r²SCAN gives MoFeRhPt [I-4m2] a real permittivity ε′ at 633 nm of 6.3 and an imaginary part of the dielectric function at 633 nm of 37.
r²SCAN predicts that RbBaNpO4 [I4mm] has an E_f of -3.0 eV atom⁻¹.
r²SCAN gives Bi₃Pd₄ [#139] a 400–700 nm absorption cross section per volume of a sphere in water in the small-particle limit of 17 μm²/μm³ and a 700–1350 nm absorption cross section per volume of a sphere in water in the small-particle limit of 4.1 μm²/μm³.
HSE06 gives RaCrP2O7 [P-1] a calculated smallest valence-to-conduction band separation at the same k-point of 4.75 eV and a calculated electronic band gap Eg with SOC included of 4.69 eV.